monoclinic K<sub>3</sub>NpSi<sub>2</sub>O<sub>8</sub> [C2/m] by DFT (r2SCAN) => magnetic polarization J 0.11 T